DFT results

cubic Cu (Fm-3m), free-standing 0.89 nm thick (100) film, 5-atomic-layer-thick film | RPBE on rescaled r²SCAN geometries (remark: not checked against measurements) | excess energy with respect to bulk at 0 K 0.205 eV per atom | surface excess energy based on nominal area at 0 K 1.21 J/m^2
amorphous In-Ga-Zn oxide (In:Ga:Zn = 2:2:1), 98 O atoms, defect-free, quenched sample 6 | LAK on r²SCAN geometries (remark: such values missed their lab check; a learned potential made the glass) | ¹⁷O C_Q magnitude averaged over all sites 3.83 MHz | mean oxygen-17 quadrupolar coupling magnitude C_Q for the 60 atoms with 3 metal nearest neighbours 4.37 MHz | mean oxygen-17 quadrupolar coupling magnitude C_Q for the 38 atoms with 4 metal nearest neighbours 2.99 MHz
amorphous oxide with a metal composition of In:Ga:Zn = 4:1:1, O atom (neighbours Ga at 1.80 Å (which has 3 O), Zn at 1.95 Å (4 O), In at 2.19 Å (6 O); 1.92 Å from the defect) at an O vacancy holding one H (charge 0; as H on metal; the missing O was bonded to 2 In, 1 Ga and 1 Zn; nearest metals Zn at 2.0 Å, In at 2.3 Å, In at 2.3 Å, Ga at 2.3 Å and Ga at 3.3 Å) | HSE06 on r²SCAN geometries (remark: a learned potential made the glass; it may ionize in a larger cell; this form is never the stable one in HSE06) | s-like net spin within the atom's PAW radius 0.006 electrons | p-orbital spin population in the atom's PAW sphere 0.056 electrons
baddeleyite-type HfO2, Mn on the Hf site, charge +2, spin 5/2, about C1 symmetry, nucleus: O with 3 Hf at 2.05 to 2.12 Å, 5.23 Å from the atom with the most spin | r²SCAN on HSE06 geometries (remark: in a test radical the isotropic part was over 25% off the all-electron value) | ¹⁷O isotropic hyperfine coupling constant -3.63 MHz | anisotropic part b of the ¹⁷O hyperfine interaction (A∥ = a_iso + 2b) -3.60 MHz
O3 adsorbed on hydroxylated hexagonal La2O3(0001), with 10.0 OH per nm², coverage 0.83 per nm², intact | r²SCAN+rVV10 (remark: not checked against measurements; one of several forms of this termination; the surface is metastable, as it has a lower form) | binding energy to the surface (negative if bound) -1.47 eV
dimer-reconstructed Si(100)-(2×1) surface with each dimer atom capped by one Cl, etch step Cl(g) → Cl (on the site's own Si), with the surface's Ge-Si (the named bond) parted (the first reaction of Cl• near the Si-Ge back bond of (*Ge)(*Si)SiCl2; once the site has reacted with 1 Cl2; Ge in place of one of the site's Si neighbours), A = 1.18 nm² per surface cell | transition-state theory on HSE06-D3(BJ)//r²SCAN+rVV10 with a ωB97M-V cluster correction (remark: r2SCAN+rVV10 missed its lab check on barriers; another bond may react more easily; includes the strain of a crowded layer; semilocal DFT tends to lower or remove radicals' barriers; the path was followed in a higher electronic state; the saddle may be that of another motion) | log10 of the rate constant (s⁻¹) from the adsorbed state at 25 °C 11.2 | log10 of the rate constant (s⁻¹) from the adsorbed state at 250 °C 11.6
low-density non-crystalline InGaZnO4 (mass density 4.75 g/cm³), O atom (bonded to 2 In, 1 Ga and 1 Zn; 2.71 Å from the defect) at an O vacancy (charge 0; the missing O was bonded to 2 Ga and 1 Zn; nearest metals Ga at 2.1 Å, Ga at 2.4 Å, Zn at 2.6 Å, In at 3.6 Å and In at 3.6 Å) | HSE06 on r²SCAN geometries (remark: such values missed their lab check; a learned potential made the glass) | ¹⁷O quadrupolar coupling constant C_Q -3.81 MHz
elementary step CH2CN* + * → CH2* + CN* on Si-terminated NiSi2(111) | optB88-vdW//rev-vdW-DF2 (remark: not checked against measurements) | energy change of the surface reaction, each species adsorbed on its own 0.61 eV
O-centered Hf₂O dangling bond near the monolayer WSe2–amorphous HfO2 interface after H addition, at a depth of 1.6 Å in amorphous HfO2 from interface 1 | HSE06+D3(BJ) (remark: one site in one model; a lower structure may be missing; not checked against measurements) | binding energy (positive if bound) relative to interstitial H 5.3 Å into the amorphous HfO2 (Fermi level at the VBM of monolayer WSe2) 1.25 eV | binding energy (positive if bound) relative to interstitial H 5.3 Å into the amorphous HfO2 (Fermi level at mid-gap of monolayer WSe2) 1.25 eV | binding energy (positive if bound) relative to interstitial H 5.3 Å into the amorphous HfO2 (Fermi level at the CBM of monolayer WSe2) 0.78 eV
Si0.5Ge0.5(100) with Si–OH and Ge–H on every dimer, alternating sides along the dimer row, O atom (bonded to 2 Si of the surface; one of 3 alike) of reacted O3 (split into 3 × O (on Si)), adsorbed at an areal density of 0.82/nm² | r²SCAN ΔSCF on r²SCAN+rVV10 geometries (remark: one random arrangement of the alloy; other products may be lower) | EB(O 1s) (adsorbate-free surface E_vac = 0, calibrated to one experimental line) 535.48 eV
bcc Mo(110) roughened by a compact island of about half a monolayer of its own atoms, surface cell area 112 Å² | r2SCAN (remark: not checked against measurements) | share of surface-reflected electrons that conserve k∥ 0.30 | electron band-switching probability on reflection 0.42
the reactant complex of the gas-phase abstraction Ru(CH2CHCHCH2)(PhEt) + CH3 → Ru(cyclo[C(CHCH3)CHCHCHCHCH])(CH2CHCHCH2) + CH4, doublet; PhEt: ethylbenzene | PW6B95-D3(BJ)//ωB97X-D3(BJ) (remark: not checked against measurements) | H_rel (298 K, separated reactants as zero) -8.4 kJ mol⁻¹
amorphous oxide with a metal composition of In:Ga:Zn = 2:1:3, Ga atom (bonded to 5 O; 3.00 Å from the defect) at interstitial H (charge -1; as a hydroxyl; nearest metals Zn at 2.4 Å, Ga at 2.5 Å, In at 2.7 Å, In at 2.7 Å and In at 2.7 Å) | r2SCAN (remark: not checked against measurements; a learned potential made the glass; metals trap two of the electrons, and in HSE06 such forms are almost never as stable as charge +1; includes a lasting rearrangement of the glass; without the cell's charged background, about 0.2 eV higher per unit of positive charge; with the core hole its sign may differ) | initial-state contribution to the Ga 1s binding energy shift from the average over Ga atoms in the defect-free film -0.04 eV | initial-state chemical shift of the Ga 1s XPS binding energy from the same atom's defect-free value -0.07 eV
bare, unpassivated (100) MgO, Si atom (bonded to 3 H and N; one of 2 alike) of intact adsorbed trisilylamine, adsorbed at an areal density of 0.71/nm² | r²SCAN on r²SCAN+rVV10 geometries (remark: at best metastable, as a reacted form is lower) | ground-state partial charge on Si from Bader analysis 2.74 e | QTAIM charge of Si in the presence of the core hole, including the hole's charge 2.02 e | Bader electrons gained by the adsorbate upon core-hole creation (overestimates the charge transfer) 0.15
4H-SiC (P63mc), vacancy of C next to interstitial H, in its lowest form at each charge | r2SCAN (remark: not checked against measurements) | P_min (q = 0), lowest principal value of the elastic dipole tensor Pij (P > 0 for expansion) -11.7 eV | middle principal value of the elastic dipole tensor Pij at q = 0 (positive = expands the crystal) 7.7 eV | P1 in the 0 charge state (elastic dipole principal values ordered P1 ≥ P2 ≥ P3, positive for dilatation of the crystal) 10.7 eV
NH2 adlayer on Si-terminated C54-TiSi2(111), lateral cell area: 1.36 nm² | r²SCAN+rVV10//rev-vdW-DF2 (remark: not checked against measurements) | mean energy of formation per adsorbate from NH3(g) and H2(g) at 0.7 per nm² -0.83 eV
NEt3 adsorbed on TiN(111), with a full layer of O in the places of the next N, and H on one O in three, coverage 1.08 per nm², reacted: C6H16N (with H from the surface, unbound) | rev-vdW-DF2 (remark: not checked against measurements; an idealized termination; other products may be lower) | reactive adsorption energy relative to the gas-phase molecule (negative = exothermic) -1.23 eV
gas-phase ion-pair formation e⁻ + SnH2(iPr) → SnH2⁻ + iPr⁺ + e⁻ | B2GP-PLYP-D3(BJ)//ωB97X-D3(BJ) (remark: not checked against measurements) | 0 K thermochemical threshold energy 7.62 eV
first transition state in the aqueous cleavage of the Si-O bond of Si(CH=CH2)(OH)2-OSiH3 (a cluster model of a low-k film or a silane's monolayer) by F⁻, 3 further explicit waters, etchant at 1 mol/L, associative path; at this point: Si-F forms | ωB97M-V/SMD//B3LYP-D4 | Wiberg bond order (WBO) of the silicon–oxygen bond to the leaving group 0.61 | IAO charge on the central Si atom 1.78 e | IAO charge q(O) of the leaving atom -1.04 e | Wiberg bond index of the forming Si–F bond 0.23
isolated system of one neutral oxygen atom and one neutral molybdenum atom, lowest state found, impact parameter b = 0, vs. Ecm | scalar-relativistic LDA (remark: not checked against measurements) | distance of closest approach at 1000 eV 0.436 Å | distance of closest approach at 3000 eV 0.285 Å
amorphous SiO2 surface bearing 4.1 OH groups per nm², reaction O-H* + Hf(NMe2)4 → O-Hf(NMe2)3* + HNMe2 (Hf(NMe2)4 = tetrakis(dimethylamido)hafnium) at a full inhibitor layer of butylphosphonic acid (bound by BuPO3H2 + OH* → PC4H10O3* + H2O; 3.4 per nm²), less one molecule per cell,, slab cell with a surface area of 1.45 nm² | rev-vdW-DF2//r²SCAN+rVV10 (remark: not checked against measurements; one patch of a glass that a learned potential made; the separated products may be too high; the slab has a lower form) | reaction energy to the fully separated products, referenced to the separated reactants -0.68 eV
the aqueous conversion of [Ti(C2O4)(OH)(H2O)3]⁺ (distorted octahedral, singlet, ligand bound by 2 carboxyl O) to [Ti(C2O4)(OH)(H2O)4]⁺ (pentagonal bipyramidal, singlet, ligand bound by 2 carboxyl O), balanced by liquid water; ligand, in any protonation state: oxalate | ωB97M-V/SMD//B3LYP-D4 with no outer waters (remark: not checked against measurements) | standard Gibbs energy change (ΔG°, 25 °C) 11.1 kJ mol⁻¹
monoclinic WP2 (C2/m), structure optimized with r2SCAN, axes chosen so that a > c > b | PBEsol + Boltzmann transport with a constant mean free path (remark: the same calculation in r2SCAN missed its lab check; a component's sign depends on the scattering that is assumed; so anisotropic that a polycrystal's value can lie far from the mean) | orientationally averaged weak-field ordinary Hall coefficient at 295 K -2.73 ×10⁻¹⁰ m³/C
elementary step CH3C(CH2)OH* + * → CH3C(CH)OH* + H* on RuAl(100) with Al termination | optB88-vdW//rev-vdW-DF2 (remark: not checked against measurements) | energy change of the surface reaction, each species adsorbed on its own 0.33 eV
amorphous Al2O3 surface bearing 7.2 OH groups per nm², reaction O-H* + SiMe2(NMe2)2 → O-SiMe2(NMe2)* + HNMe2 (SiMe2(NMe2)2 = bis(dimethylamino)dimethylsilane), cell footprint 1.11 nm², gas pressure set to 10 Pa | transition-state theory on optB88-vdW//r²SCAN+rVV10 (remark: r2SCAN+rVV10 missed its lab check on sticking probabilities; a higher saddle may lie on the way; one patch of a glass that a learned potential made; the slab has a lower form) | base-10 logarithm of the per-site net rate in s⁻¹ at 150 °C, assuming no competing reactions 2.1 | base-10 logarithm of the per-site net rate in s⁻¹ at 250 °C, assuming no competing reactions 1.0 | base-10 logarithm of the per-site net rate in s⁻¹ at 350 °C, assuming no competing reactions 0.0 | base-10 logarithm of the per-site net rate in s⁻¹ at 450 °C, assuming no competing reactions -0.7
cubic Au (Fm-3m), pure shear stress on the (111) plane in the [11-2] direction | r2SCAN (remark: this method missed its lab check; so low a stress is rough, and there may be a later peak) | ideal shear strength τ_max (first peak of true stress vs. strain) 0.54 GPa | theoretical shear strength normalised by the shear modulus 0.043
Co2P (Pnma) | rev-vdW-DF2 (remark: not checked against measurements; a lower electronic state may exist) | harmonic formation enthalpy at 298 K relative to solid Co and black P -0.521 eV per atom
Σ9(111)/(-1-15)[1-10] asymmetric tilt GB in fcc Rh | PBEsol + Landauer transport (remark: the same calculation in r2SCAN missed its lab check) | RA 0.361 fΩ m² | mean electron reflectivity seen from the (111) grain 43.2 % | mean electron reflectivity seen from the (-1-15) grain 47.0 % | area-normalized Landauer conductance 1.249 ×10¹⁵ S/m²
Nb (Im-3m), in shear on (112) along [-1-11], other stresses relaxed | r2SCAN (remark: the structure may change to another form before the highest stress) | length of the most stretched Nb–Nb bond at 14% shear strain 3.481 Å | length of the most stretched Nb–Nb bond at 17.5% shear strain 3.548 Å | length of the most stretched Nb–Nb bond at 21% shear strain 3.615 Å | length of the most stretched Nb–Nb bond at 22.8% shear strain 3.649 Å | length of the most stretched Nb–Nb bond at 24.5% shear strain 3.684 Å
the gas-phase dissociative ionization e⁻ + AlH2(NEt2) → AlH2 + NEt2⁺ (rearranged) + 2 e⁻ | ωB97M-V//ωB97X-D3(BJ) (remark: not checked against measurements) | 0 K thermochemical threshold energy 9.15 eV
gas-phase ion-pair formation e⁻ + ZnEt2 → ZnEt⁻ + C2H5⁺ + e⁻ | PBE0-D3(BJ)//ωB97X-D3(BJ) (remark: not checked against measurements) | 0 K thermochemical threshold energy 10.12 eV
amorphous oxide with a metal composition of In:Ga:Zn = 3:1:2, In atom (neighbours O at 2.16, 2.18, 2.19, 2.21, 2.29 and 2.36 Å; nearest metal In at 3.32 Å; 5.32 Å from the defect) at an O vacancy (charge +1; the missing O was bonded to 1 In and 2 Zn; nearest metals In at 2.0 Å, Zn at 2.1 Å, Zn at 2.2 Å, In at 3.3 Å and Ga at 3.5 Å) | r2SCAN (remark: a learned potential made the glass; this form is never the stable one in HSE06) | s-like net spin within the atom's PAW radius 0.002 electrons | p-orbital spin population in the atom's PAW sphere 0.000 electrons | d spin density integrated over the atom's PAW sphere 0.000 electrons